DFT results

- bare m-HfO2(001) surface, surface Hf atom (bonded to 6 O, and to F of the adsorbate; 1.2 Å below the adsorbate-free surface's top heavy atom) beside reacted NF3 (split into N (on O) and 3 × F (on Hf)), adsorbate coverage of 0.95 per nm²: PBEsol ΔSCF on r2SCAN+rVV10 geometries (remark: its lab check passed, but had no case like this; the surface is metastable, as it has a lower form; other products may be lower; less sure for a transition metal in a compound) Hf 4f7/2 binding energy shift relative to the substrate peak 0.11 eV
- amorphous oxide of In and Zn in the atomic ratio 5:1, In atom (bonded to 5 O; 3.82 Å from the defect) at an O vacancy (charge +2; the missing O was bonded to 1 In and 2 Zn; nearest metals Zn at 2.0 Å, Zn at 2.1 Å, In at 2.3 Å, Zn at 3.2 Å and In at 3.6 Å): LAK on r2SCAN geometries (remark: such values missed their lab check, which had only other elements; a learned potential made the glass) ¹¹⁵In NMR quadrupolar coupling parameter C_Q -174 MHz